Computed values

- clean Ni(111) single-crystal surface, ordered monolayer of the phosphonic acid C12H24F3O3P (R-PO(OH)2 → RPO3H* + ½ H2, R = 12,12,12-trifluorododecyl), 3.21 molecules per square nanometre, with 1 in the computational cell: rev-vdW-DF2 (remark: this kind of calculation missed its lab check; such tilts were far too large) chain tilt with respect to the substrate normal 54 deg
- Si adsorbate on a stepped Mo(321) slab, 1.8 Si/nm², most stable site: rev-vdW-DF2 maximum atomic displacement d_max in the host 0.13 Å, E_strain(host) 0.19 eV
- HZO (HfZrO₄) (Pc), hafnium-site yttrium next to hafnium-site tungsten, polar orthorhombic phase, Hf and Zr in alternate (001) planes, charge 0, spin 1/2, about C1 symmetry, nucleus: O with 1 W at 1.89 Å, 1 Zr at 2.21 Å and 1 Y at 2.35 Å, 1.89 Å from the atom with the most spin: PBEsol on HSE06 geometries ¹⁷O Fermi contact term 1.49 MHz, uniaxial hyperfine constant b of the oxygen-17 nucleus (A∥ = a + 2b) -10.4 MHz, eQV_zz/h at the ¹⁷O nucleus 3.29 MHz, integrated spin magnetization in the atom's Voronoi volume 0.074 electrons
- Si0.5Ge0.5(100), with OH on each dimer's Si and H on its Ge, on alternate sides of the row, band of the bend of GeH bonded to three Si (2 modes per cell) at the reacting site after the step O-H* + HfCl4 → O-HfCl3* + HCl, 1.2 nm² cell: PBEsol (remark: one random arrangement of the alloy; the product may have lower forms) intensity-weighted mean harmonic frequency 536 1/cm
- monoclinic HfO2 (P21/c), C on O's site next to Si on Hf's site, on the O site with 4 Hf neighbours at a mean 2.20 Å, net spin 0 μB at charge 0 and 1 μB at charge -1: HISS (remark: it has rearranged away from the named sites; one charge is never the lowest (negative U); a lower electronic state was found; one vibration describes it poorly; other motions may carry the capture; the host also self-traps holes; from an extrapolated curve; such barriers missed their lab check, and real ones can be far lower) Marcus barrier height for hole trapping at the defect with charge -1 0.14 eV
- a-In₂O₃, O atom (bonded to 4 In; 3.28 Å from the defect) at interstitial H (charge +1; as a hydroxyl; nearest metals In at 2.6 Å, In at 2.7 Å, In at 3.1 Å, In at 3.3 Å and In at 3.4 Å): r²SCAN (remark: not checked against measurements; a learned potential made the glass; includes a lasting rearrangement of the glass; without the cell's charged background, about 0.2 eV higher per unit of positive charge; with the core hole its sign may differ) O 1s XPS binding energy shift (initial-state approximation) referenced to the mean of all O sites in the defect-free film 0.10 eV, ΔEB(O 1s, initial state) with respect to the same site in the defect-free cell -0.11 eV
- wurtzite CdS (P63mc) with Ga on 1.39% of the Cd sites (2.8×10²⁰ cm⁻³), periodic array of neutral dopants, at the undoped r2SCAN+rVV10 lattice, no spin-orbit coupling: r²SCAN (remark: the same calculation in HSE06 missed its lab check) Fermi level relative to the valence band maximum 2.302 eV, optical band gap widening 0.730 eV, optical (conductivity) effective mass of electrons 0.307 m0, unscreened free-carrier plasma energy 1.12 eV
- aqueous species Y(C₂H₃O₂)(OH)(H₂O)₅⁺, distorted dodecahedral, singlet, ligand bound by 2 carboxyl O; ligand, in any protonation state: acetate: B3LYP-D4/C-PCM with no outer waters O–H bond length for the most positively charged H 0.971 Å, zero point energy EZP 476.2 kJ mol⁻¹, Y coordination number 8
- hydrogen interstitial in the subsurface region of Mo₃Si(110) (Si-terminated), 10.3 H/nm² adlayer (7 per cell), weakest-bound atom placed in its most stable position at most 2.15 Å beneath the surface, all others adsorbed: BEEF-vdW on rescaled rev-vdW-DF2 geometries (remark: the same calculation in rev-vdW-DF2 missed its lab check on pure metals) energy with respect to surface-adsorbed H 0.68 eV
- h-boron nitride, boron-site carbon next to boron-site aluminum, at the measured lattice, charge +1, C1 symmetry, atom: the defect's C, with 3 N as neighbours: r²SCAN on-site force constant along the stiffest axis (all other atoms fixed) 69.8 eV/Å², on-site force constant along the intermediate principal axis (all other atoms fixed) 59.9 eV/Å², self-force constant along the softest principal axis with the rest of the lattice frozen 21.3 eV/Å²
- BP (F-43m) with C on 1.56% of the P sites (6.7×10²⁰ cm⁻³), periodic array of neutral dopants, at the undoped r2SCAN lattice, no spin-orbit coupling: LAK on r2SCAN geometries (remark: not checked against measurements) cell volume times rms matrix element of the dopant potential between valence states separated by 0.60 Å⁻¹ and lying 0.33 eV from the band edge 16 eV Å³
- zinc blende ZnO with Na on 4.17% of the cation sites and In on 4.17% of the cation sites, stress-free, one quasi-random Zn44Na2In2O48 cell: HSE06 on r2SCAN+rVV10 geometries (remark: not checked against measurements) valence band offset relative to the wurtzite phase (anion-aligned) 0.37 eV, CBM relative to wurtzite CBM (aligned at the anions) -0.18 eV
- the aqueous oxidation of the Si-Si bond of SiH2-Si on an edge of a ten-atom cage cut from silicon and capped with H, as on a (100) face (a cluster model of silicon) by ClO⁻, 3 further explicit waters, etchant at 1 mol/L, multistep oxidation: ωB97M-V/C-PCM//B3LYP-D4 (remark: this method missed its lab check; only the oxidant's O transfer was searched, and its Cl transfer may be much faster) ΔG‡ at 25 °C (maximum rise in G from the reactants or any prior minimum) 58.3 kJ mol⁻¹, log10 of the pseudo-first-order Eyring rate constant per bond in s⁻¹ at 25 °C and 1 mol/L etchant 2.6
- reaction of adsorbed Rh(CH₂CHCH₂) with adsorbed O to give adsorbed Rh and adsorbed CH₂CH(CH₂)O on the (100) surface of rhodium: harmonic transition-state theory on RPBE//rev-vdW-DF2 (remark: the saddle is only one stage's, and another may be higher; DFT didn't follow the whole path) log10 of the forward rate constant in site⁻¹ s⁻¹ at 200 °C and unit coverages -6.8, log10 of the forward rate constant in site⁻¹ s⁻¹ at 300 °C and unit coverages -3.7, log10 of the forward rate constant in site⁻¹ s⁻¹ at 400 °C and unit coverages -1.6, log10 of the site-normalized backward rate constant in s⁻¹ at unit coverages, 300 °C 3.1
- α-cristobalite SiO2(101) with 4.9 single silanols per nm², band of the O-H stretch of OH bonded to Si (one mode per cell) at the reacting site after the step O-SiMe3* + SiCl4 → O-SiCl3* + SiMe3Cl (earlier: SiMe3(NMe2) binds at O-H and loses NMe2 as HNMe2), 1.6 nm² cell: rev-vdW-DF2 (remark: the product may have lower forms) mean bond distance of the stretching bonds 0.971 Å
- aluminum nitride (AlN), aluminum-site calcium next to aluminum-site beryllium, global-minimum configuration found for each charge state: r²SCAN (remark: not checked against measurements) relaxation volume in charge state 0 6.1 Å3, formation energy sensitivity to equibiaxial tensile strain in the (001) plane for the defect with charge 0, ∂E_form/∂ε -98 meV/%, strain derivative of the defect formation energy for uniaxial stress along [100] (tensile strain positive), charge state 0, minimum over defect orientations -109 meV/%, highest slope of formation energy vs. tensile strain among defect orientations, uniaxial stress along [100], charge 0 61 meV/%
- Si(100)-(2×1), with one H on each dimer atom, after adding 5.1 HF per nm², one impact of a neutral 25 eV Ar atom, incident normal to the surface, aimed at a point 0.1 Å from the highest Si atom, on a line 1.17 Å from H 1.0 Å above the top and 1.29 Å from H 0.5 Å above the top, slab at 0 K, depths below the host's highest atom, with negative values above it: r2SCAN molecular dynamics (remark: one trajectory, not a mean) kinetic energy carried by the projectile 60.7 fs into the trajectory 0.39 eV, kinetic energy carried by the projectile 100.8 fs into the trajectory 0.38 eV, kinetic energy carried by the projectile 181.4 fs into the trajectory 0.17 eV, kinetic energy carried by the projectile 262.3 fs into the trajectory 0.19 eV, kinetic energy carried by the projectile 302.6 fs into the trajectory 0.27 eV, kinetic energy carried by the projectile 384 fs into the trajectory 0.36 eV
- one Cd atom on a free-standing 1H-MoTe₂ monolayer with a top-bottom Te vacancy pair at the closest possible separation: RPBE on r2SCAN+rVV10 geometries (remark: not checked against measurements; may not be converged; at its deepest site the atom has taken the place of one Mo, which it pushed off) trans-sheet penetration energy barrier measured from the deepest adsorption or binding site 0.73 eV
- Ruddlesden-Popper Sr5Ti4O13 with 1 La for Sr and 1 Al for Ti in 2 formula units, lowest arrangement found, stress-free, space group P1: PBEsol (remark: not checked against measurements) lowest optical phonon frequency at q = 0 (44-atom cell, no non-analytic correction) 26 1/cm, frequency of the highest zone-center optical mode (44 atoms per cell, no LO/TO splitting) 826 1/cm
- PbZrO3 (Pbam), interstitial Ru: HSE06 (remark: a lower state may be missing; less sure for a partly filled d or f shell; the host's gap is unsure; this method missed its lab check) ε(+/0) − Ev 2.64 eV, Ec − ε(+/0) 1.28 eV, ε(0/2-) − Ev 3.26 eV, Ec − ε(0/2-) 0.66 eV
- aqueous cleavage of the Si-H bond of Si(OSiH3)2(SiH3)-H (a cluster model of silicon's native oxide) by F⁻ with NH4⁺, reactants plus 3 explicit H2O, preformed etchant complex conc. 1 M, associative mechanism: PBE0-D3(BJ)/SMD//B3LYP-D4 (remark: this method missed its lab check) ΔG‡ at 25 °C (maximum rise in G from the reactants or any prior minimum) 58.0 kJ mol⁻¹, log10 k (Eyring, per bond, k in s⁻¹, 25 °C, 1 M preassociated etchant) 2.6
- surface reaction AlH₂Cl* → AlHCl* + H* over θ-CuAl₂(101) (Al/Cu termination): harmonic transition-state theory on RPBE//rev-vdW-DF2 log10 k_fwd (s⁻¹) at 200 °C 11.3, log10 k_fwd (s⁻¹) at 300 °C 11.6, log10 k_fwd (s⁻¹) at 400 °C 11.8, log10 of the site-normalized backward rate constant in s⁻¹ at unit coverages, 300 °C 9.5, common logarithm of the reaction probability per molecule striking the surface from the gas at 300 °C 0.0
- cubic cobalt aluminide (CoAl) (Pm3̄m), isolated [110] nanowire with a diameter of 1.91 nm, made, 102 atoms per unit cell, composition Al₅₁Co₅₁: r2SCAN on rescaled PBEsol geometries (remark: not checked against measurements) energy per atom relative to the bulk crystal at 0 K 0.401 eV per atom, excess energy normalized by the nominal surface area at 0 K 2.73 J/m2
- reaction Mo(CO)₂* → Mo(CO)* + CO* on Mo/Si-terminated tetragonal MoSi₂(110): rev-vdW-DF2 Mo-O bond length in the transition state (breaking bond) 2.85 Å, magnitude of the TS imaginary frequency with the slab atoms held fixed 43 1/cm, net adsorbate charge at the transition state from Bader analysis -0.56 e, zero-point vibrational energy correction to the forward reaction barrier -0.01 eV
- unsupported (001) nanosheet comprising 6 cationic layers of m-Hf₀.₅Zr₀.₅O₂ (P21/c), Hf and Zr in alternate planes, 2×1 cell, bare, doped with 1 Ba for Hf and 1 O vacancy per 53 Å² cell, dopants in the outermost cation layer at the face with the lower vacuum level before doping: PBEsol on r2SCAN+rVV10 geometries (remark: the same calculation in r2SCAN+rVV10 missed its lab check; includes a lasting rearrangement of the host) segregation energy of Ba from the film's middle, negative if favorable -3.147 eV per Ba
- dissociation of adsorbed Al(CH₃CH(CH₂)CH₃)(cyclopentadienyl) into adsorbed Al(CH₃CH(CH₂)CH₃) and adsorbed cyclopentadienyl on the Al-terminated (101̄1) surface of Ni₂Al₃: rev-vdW-DF2 (remark: this method missed its lab check; no saddle, as the path falls straight to the products) ΔE_max of the proposed path vs. adsorbed reactant 0.20 eV
- bare wurtzite ZnO(10-10), reaction SiH3(NiPr2) → SiH3* + NiPr2* (dissociative adsorption), 1.34 nm² cell: RPBE//r2SCAN+rVV10 (remark: not checked against measurements; charge probably enters the slab's conduction band, so it's sensitive to the k-mesh and method) product energy referenced to the separated reactants, at the energetically preferred site found 0.23 eV
- NiSi₂(111) (Si-terminated)/WC-type TaN(0001) (Ta-terminated) CSL interface with S in place of Ni, areal solute density 1/0.88 nm⁻², commensurate 7:12 surface cells, θ = 10.9°, ε(TaN) = -1%, -1%: PBEsol (remark: the same calculation in r2SCAN missed its lab check; an idealized interface, with no sites tried inside the TaN; the conductor would break within itself first) solute-induced change in the work of separation per solute atom in the Rice-Wang model, solute on the TaN side after fracture (negative = embrittling) -3.14 eV
- hydroxylated MgO(111), with 13.1 bridging OH per nm², after replacing 9.8 OH per nm² by F, removal of one surface atom as MgF2(g), 0.92 nm² cell: HSE06//r2SCAN+rVV10 (remark: not checked against measurements; an upper bound) ΔE_removal at the most favorable site found, with any ligands drawn from the surface 6.17 eV
- zinc-blende GaSb (F-43m), vacancy of Sb, net spin 0 μB at charge +1 and 1 μB at charge 0: DD-r2SCAN (remark: one charge is never the lowest (negative U); such values missed their lab check) vertical absorption energy for exciting an electron from the defect at charge 0 to the conduction band 0.68 eV, E_abs for hole photoemission to the valence band from q = +1 (vertical) 0.70 eV
- oxidative addition PtCl₂(CO)₂(g) + Cl₂(g) → PtCl₄(CO)₂(g): ωB97X-D3(BJ) (remark: the path may end in a higher isomer of the product) interatomic distance across the former Cl–Cl bond in the product 4.64 Å, residual Mayer bond order of the cleaved Cl-Cl bond in the product 0.16, r_Pt–Cl (new bond, product geometry) 2.32 Å, MBO of the newly formed Pt–Cl bond in the product 0.81, Hirshfeld charge of the platinum atom in the product 0.51 e
- added Mo atom in a-GeSe, charge state +5, EF at midgap, averaged over the lowest-energy site of each cell: r2SCAN+rVV10 on r2SCAN geometries (remark: not checked against measurements; a learned potential made the glass) formation energy in the Mo-rich limit (bulk Mo reference) 2.57 eV, formation energy with μ_Mo set to the energy of an isolated Mo atom -3.42 eV